First-principles data

An O vacancy (charge +2; 5.2 Å into the amorphous Al2O3 from the interface; nearest its centre are O at 1.8 Å, Al at 2.0 Å and O at 2.1 Å) in a stack of amorphous SiO2 capped with amorphous Al2O3 was studied in PBEsol on HSE06 geometries (remark: atoms' shifts narrowly missed their lab check; one small model of the interface; includes a wider rearrangement of the stack), where its initial-state Al 2p BE with the defect minus that without it, for one atom 3.1 Å from the defect center equals 0.19 eV, its initial-state O 1s BE with the defect minus that without it, for one atom 3.2 Å from the defect center equals 0.62 eV, its initial-state Al 2p BE with the defect minus that without it, for one atom 3.2 Å from the defect center equals 1.15 eV and its initial-state O 1s BE with the defect minus that without it, for one atom 3.3 Å from the defect center equals 0.27 eV.
An O vacancy (2.0 Å into the amorphous Al2O3 from the electrode's outer plane; nearest its centre are Al at 2.0 Å, O at 2.1 Å and Ta at 2.2 Å) in a stack of a-Al2O3 between two TaN(001) contacts (4.8 extra O/nm²) was studied in PBEsol on r²SCAN geometries (remark: atoms' shifts narrowly missed their lab check; one small model of the interface; the stack has a lower, rebuilt form; includes a wider rearrangement of the stack), where its initial-state Al 2p BE with the defect minus that without it, for one atom 2.0 Å from the defect center equals -0.26 eV, its initial-state O 1s BE with the defect minus that without it, for one atom 2.1 Å from the defect center equals 0.53 eV, its initial-state Ta 4f BE with the defect minus that without it, for one atom 2.2 Å from the defect center equals -0.18 eV, its initial-state O 1s BE with the defect minus that without it, for one atom 2.4 Å from the defect center equals -0.38 eV, its initial-state N 1s BE with the defect minus that without it, for one atom 2.7 Å from the defect center equals -0.11 eV and its initial-state N 1s BE with the defect minus that without it, for one atom 2.8 Å from the defect center equals 0.17 eV.
Within PBEsol on HSE06 geometries, interstitial H (charge -1; 2.3 Å into the Al0.25Ga0.75N from the interface at the Ga face (0001) of GaN; nearest its centre are H at 0.0 Å, Al at 1.8 Å and Ga at 1.8 Å) in a stack of pseudomorphic Al0.25Ga0.75N on GaN(0001) (remark: atoms' shifts narrowly missed their lab check; one small model of the interface; the alloy is an ordered stand-in) is found to have an initial-state Al 2p BE with the defect minus that without it, for one atom 2.7 Å from the defect center of -0.29 eV, a defect-induced initial-state Ga 2p binding-energy shift averaged over 3 atoms 3.7 Å from the defect center of -0.42 eV and an initial-state Ga 2p BE with the defect minus that without it, for one atom 3.8 Å from the defect center of -0.42 eV.
Within PBEsol on HSE06 geometries, an N dangling bond (backed by two Ga and one Al) with S in place of the N (charge 0; 0.6 Å into the Al0.25Ga0.75N from the interface at the N face (000-1) of Al0.25Ga0.75N; nearest its centre are S at 0.0 Å, Al at 2.2 Å and Ga at 2.3 Å) in a stack of Al2O3-on-Al0.25Ga0.75N heterostructure with (0001) substrate orientation (remark: atoms' shifts narrowly missed their lab check; one small model of the interface; the glass has partly ordered) is found to have an initial-state Al 2p BE with the defect minus that without it, for one atom 2.2 Å from the defect center of 0.14 eV, a defect-induced initial-state Ga 2p binding-energy shift averaged over 2 atoms 2.3 Å from the defect center of 0.22 eV, an initial-state O 1s BE with the defect minus that without it, for one atom 2.9 Å from the defect center of -0.20 eV, an initial-state O 1s BE with the defect minus that without it, for one atom 3.0 Å from the defect center of -0.16 eV, a defect-induced initial-state N 1s binding-energy shift averaged over 4 atoms 3.2 Å from the defect center of 0.00 eV and an initial-state O 1s BE with the defect minus that without it, for one atom 3.2 Å from the defect center of -0.10 eV.
Within PBEsol on HSE06 geometries, a Ga dangling bond (backed by three N) with added F (charge 0; 0.2 Å into the GaN from the interface at the Ga face (0001) of GaN; nearest its centre are F at 0.9 Å, Ga at 0.9 Å and N at 2.1 Å) in a stack of Al2SiO5-on-GaN heterostructure with (0001) substrate orientation (remark: atoms' shifts narrowly missed their lab check; one small model of the interface) is found to have an initial-state Al 2p BE with the defect minus that without it, for one atom 2.9 Å from the defect center of 0.04 eV, an initial-state Ga 2p BE with the defect minus that without it, for one atom 3.0 Å from the defect center of 0.03 eV, a defect-induced initial-state O 1s binding-energy shift for one atom 3.3 Å from the defect center (lower-valued of 2 site types at that distance) of -0.29 eV, a defect-induced O 1s XPS binding energy shift in the initial-state approximation, averaged over the 2 atoms forming the higher-valued of 2 sets located 3.3 Å from the center of the defect of -0.11 eV, an initial-state Ga 2p BE with the defect minus that without it, for one atom 3.4 Å from the defect center of 0.06 eV and an initial-state O 1s BE with the defect minus that without it, for one atom 3.5 Å from the defect center of -0.24 eV.